HfO2, recoiling O atom, monoclinic baddeleyite structure, axes a < b < c, β = 99°, bonded to 4 Hf, 192-atom cell at 0 K, kicked along [-0.2 -0.29 -1], 33° from pointing at a bonded neighbour, on a line that passes 0.9 Å from the O atom 2.5 Å ahead by r²SCAN molecular dynamics (remark: not checked against measurements) => excess energy of the relaxed damaged cell over the undamaged cell following a recoil of 42.8 eV 5.73 eV